DFT results

Q: What does r²SCAN+D3(BJ) give for a sheet of NbSe2Cl2 [P-1] (1 layer)?
A: The cleaving energy is 0.27 J/m².

Q: What does DFT (PBEsol) give for K2RuF2Cl4 [C2/m]?
A: The lattice constant a is 11.04 Å, the lattice parameter b is 6.946 Å and the c is 6.864 Å.

Q: What does hybrid DFT (HSE06) give for V substituting for Pt in PtN2 [Pa-3] (1 in 8)?
A: The calculated widest band gap in the vicinity of the Fermi level is 0.670 eV, the calculated gap between the highest occupied and lowest unoccupied levels is 0.000 eV and the largest atomic spin magnetic moment is 1.384 Bohr magnetons.

Task: estimate the DFT (r2SCAN) result for the (001) surface plane of ZrTa₅Ru₆ [P2/m] (6.8 Å film).
Answer: D(E) averaged from about 0.2 eV below to about 0.2 eV above EF 0.568 states/eV per atom

Task: estimate the DFT (PBEsol) result for the (100) surface plane of Rh₃BSn [P4/mbm] (11.4 Å film).
Answer: D(E) averaged from about 0.2 eV below to about 0.2 eV above EF 0.469 states/eV per atom

Task: estimate the r²SCAN+SOC result for the (101̄0) surface plane of Ti₂CSb [P6₃/mmc] (13.9 Å film).
Answer: D(E) averaged from about 0.2 eV below to about 0.2 eV above EF 0.763 states/eV per atom

Task: estimate the DFT (LDA) result for Fe₂P₂O₇ [C2/m].
Answer: calculated widest band gap in the vicinity of the Fermi level 0.783 eV and calculated gap between the highest occupied and lowest unoccupied levels 0.106 eV

Task: estimate the DFT (r2SCAN) result for Zr₆AlTe₂ [P31m].
Answer: lattice constant a 7.597 Å and c 3.983 Å